Computed values

substrate-free ZrO₂ film with a thickness of 6 cation layers, cut parallel to the (001) plane of the polar Pca21 crystal, polarization along c, 1×2 cell, OH⁻-capped positive face and H⁺-capped negative face with 2 of each per cell, 1 Ta replacing Zr and 1 N replacing O per 53 Å² cell, dopants in the outermost cation layer of the OH⁻-capped face
functional: LDA on r²SCAN+rVV10 geometries
remark: not checked against measurements; includes a lasting rearrangement of the host; sensitive to the arrangement of H
change on doping in the vacuum-level step (polarization's positive face minus polarization's negative face): -0.15 eV

amorphous oxide with a metal composition of In:Ga:Zn = 1:4:1, Ga atom (with a share of the trapped electrons; neighbours O at 1.86, 1.93 and 2.08 Å; nearest metal Ga at 2.42 Å; 3.12 Å from the defect) at an O vacancy holding one H (charge -1; as H on metal; the missing O was bonded to 2 Ga; nearest metals Ga at 1.9 Å, Ga at 2.3 Å, Zn at 2.6 Å, Ga at 2.9 Å and Zn at 3.0 Å)
functional: r2SCAN meta-GGA
remark: not checked against measurements; a learned potential made the glass; metals trap two of the electrons, and in HSE06 such forms are almost never as stable as charge +1; without the cell's charged background, about 0.2 eV higher per unit of positive charge; with the core hole its sign may differ
initial-state Ga 1s binding-energy shift (relative to its element's mean in the defect-free film): 0.25 eV
initial-state Ga 1s binding-energy shift (relative to the same atom without the defect): -0.45 eV

Mo(110) surface with a 1/2 ML (2×1) oxygen overlayer in threefold sites, O atom (in C4H10O3P; bonded to P, and to Mo of the surface; accepting an H bond from O) of reacted BuPO3H2 (split into C4H10O3P (on Mo) and H (on O)), surface coverage 0.55 nm⁻²
functional: RPBE ΔSCF on r²SCAN+rVV10 geometries
remark: its lab check passed, but had no case like this; other products may be lower
core-level O 1s binding energy (from the Fermi level, calibrated to one measured line): 531.48 eV

molybdenum carbide MoC (P6̄m2), Cd solute, chemical potentials bounded by the elemental phases or spontaneous vacancy formation, competing compounds not considered
functional: RPBE on r²SCAN geometries
remark: not checked against measurements
equilibrium activation energy of diffusion as an interstitial, from its most stable site (Mo-rich): 8.35 eV
equilibrium activation energy of diffusion as an interstitial, from its most stable site (C-rich): 8.72 eV

molybdenum sulfide MoS₂ (P6₃/mmc), 2H structure, tensile strain applied along [0001], other strain components free to relax
functional: r²SCAN+rVV10
volume change (at 1% tensile strain): 0.9 %
volume change (at 2.5% tensile strain): 2.4 %
volume change (at 5% tensile strain): 4.8 %
volume change (at 7.5% tensile strain): 7.2 %
volume change (at 8.8% tensile strain): 8.4 %
volume change (at 10% tensile strain): 9.7 %

α-cristobalite SiO2(101) with 4.9 single silanols per nm², reaction O-AlEt2* + OH → O-AlEt(CH2CH2)* + H2O (hydrogen abstraction by a radical; following O-H* + AlEt3 → O-AlEt2* + C2H6; the grafted Al is bonded to one O and one OH of the surface), 1.63 nm² cell
functional: r²SCAN+rVV10
remark: not checked against measurements; no saddle was found
activation barrier (from the start of the path): 0.00 eV
overall barrier (largest rise from any state to a later one, desorption included): 0.48 eV

amorphous In-Ga-O with In:Ga = 1:5, O atom (bonded to 1 In and 2 Ga; 2.15 Å from the defect) at an O vacancy (charge 0; the missing O was bonded to 1 In and 2 Ga; nearest metals Ga at 1.3 Å, Ga at 1.4 Å, In at 2.6 Å, Ga at 3.3 Å and In at 3.7 Å)
functional: HSE06 on r²SCAN geometries
remark: such values missed their lab check; a learned potential made the glass
quadrupole coupling C_Q of ¹⁷O: 6.09 MHz

AlN(10-10), with one OH on each top Al and one H on each top N, etch step *Al + *NH2 + HF(g) → *Al-F + NH3(g) (HF turning NH2 into NH3; once the site has reacted with 1 HF), 0.93 nm² cell
functional: rev-vdW-DF2//r²SCAN+rVV10
remark: not checked against measurements; the surface is metastable, as it has a lower form
adsorption energy before reaction (negative if bound): -0.72 eV
reaction energy (from the separated reactants to the separated products): -1.26 eV
reaction energy (from the separated reactants to the separated products, at the best site found): -1.26 eV

monoclinic HfO₂ (P2₁/c), pair made of Sc incorporated on the Hf sublattice and Lu incorporated on the Hf sublattice (Sc_Hf–Lu_Hf), charge -1, spin 1/2, about C1 symmetry, nucleus: O with 2 Hf at 2.00 to 2.09 Å and 1 Lu at 2.14 Å, 2.88 Å from the atom with the most spin
functional: HSE06 hybrid DFT
remark: this charge is never the stable one
isotropic ¹⁷O hyperfine coupling a: -4.06 MHz
axial ¹⁷O hyperfine coupling b (A∥ = a + 2b): -3.66 MHz
quadrupole coupling eQVzz/h of ¹⁷O: 0.99 MHz
field-gradient asymmetry η: 0.13
net spin on the atom (in its Voronoi cell): 0.019 electrons
net s spin on the atom (in its PAW sphere): 0.001 electrons

bare β-Si3N4(0001), C atom (in C2H5; bonded to 2 H and C, and to Si of the surface; one of 3 alike) of reacted AlEt3 (split into Al (on N) and 3 × C2H5 (on Si)), coverage 0.67 per nm²
functional: r²SCAN on r²SCAN+rVV10 geometries
remark: the surface is metastable, as it has a lower form; other products may be lower
Bader charge of C (ground state): -0.66 e
Bader charge of C (with the core hole, counting its charge): -1.36 e
adsorbate's gain of Bader electrons with the core hole (which overstates the charge transfer): 0.26
range of the initial-state C 1s shifts over the like atoms (highest less lowest): 0.26 eV

cleavage of the Si–N bond in the silicon nitride model cluster Si(NH₂)₃-N(SiH₃)₂ by aqueous HF₂⁻ in the presence of NH₄⁺, with 3 extra water molecules treated explicitly, 1 mol L⁻¹ preassembled etchant, via an associative pathway
functional: r²SCAN-D4/SMD//B3LYP-D4
remark: this method missed its lab check
Gibbs energy of the second transition state relative to the separated reactants (H transfer, 25 °C): -26.2 kJ/mol
Gibbs energy of the third transition state relative to the separated reactants (Si-F forms, 25 °C): -13.6 kJ/mol

cubic Y₂O₃, pair made of N incorporated on the O sublattice and Ge incorporated on the Y sublattice (N_O–Ge_Y), charge +3, spin 1/2, on the Y site with 6 O at a mean 2.28 Å, about C1 symmetry, nucleus: N with 1 O at 1.35 Å, 1 Ge at 1.90 Å and 1 Y at 3.13 Å, part of the defect and with the most spin
functional: r²SCAN on HSE06 geometries
quadrupole coupling eQVzz/h of ¹⁴N: -4.29 MHz
net spin on the atom (in its Voronoi cell): 0.711 electrons